Formula & Symmetry & Case & Functional & Result \\
\hline
Cs$_4$Na$_2$TlP$_3$ & Fmm2 & - & DFT-r2SCAN & ΔH$_f$ -0.4 eV/atom \\
VTc$_3$O$_8$Cl$_4$ & Pm & - & r²SCAN+rVV10 & ΔH$_f$ -1.5 eV/atom \\
KFeRuO$_4$ & I$\bar{4}$ & - & DFT-PBE & net magnetization 0.1 μB/atom \\
TiVSb & P-3m1 & - & DFT-PBE & mean atomic volume 17 A^3/atom \\
Cs$_2$Ta$_3$I$_5$Br$_4$ & C2/m & start: r²SCAN & G0W0 from r²SCAN & minimum direct band gap E$_g$ (G0W0 on r2SCAN) 2.43 eV; minimum direct gap minus fundamental gap from G0W0 on top of r2SCAN 0.06 eV \\
Tl$_2$Ti$_4$O$_9$ & C2/m & - & DFT-r2SCAN & net magnetization 0.0 μB/atom \\
SrMgAu$_2$ & Fm$\bar{3}$m & - & DFT-PBE & calculated density 8.80 g/cm3; energy above the convex hull of competing phases 111 meV atom⁻¹; atomization energy per atom 2.89 eV/atom; DOS at the Fermi level 0.45 per eV per atom \\
La$_3$Gd$_3$AuBi$_2$ & P$\bar{6}$2m & - & DFT-r2SCAN & B$_0$ 54 GPa \\
MnCu$_3$ & P6$_3$/mmc & - & DFT-r2SCAN & calculated density 8.38 g/cm3; energy above the convex hull of competing phases 77 meV atom⁻¹; atomization energy per atom 3.69 eV/atom; DOS at the Fermi level 0.28 per eV per atom \\
Rb$_3$Mo$_2$Br$_9$ & R3m & - & r²SCAN+rVV10 & maximum magnetic moment on an individual atom 1.88 Bohr magnetons; net magnetization 0.00 T \\
Cs$_4$Sn$_3$Br$_{12}$ & R$\bar{3}$m & temperature: 300, doping: 20 & a constant relaxation time in r²SCAN with spin-orbit coupling & S (n-type, 10²⁰ cm⁻³, 300 K, constant τ) -121 μV/K; Seebeck coefficient at 300 K and a hole concentration of 10²⁰ cm⁻³ in the constant relaxation time approximation 220 μV/K \\
PbCuO$_2$ & Imma & - & r²SCAN+rVV10 & calculated density 9.02 g/cm3; atomization energy per atom 4.25 eV/atom \\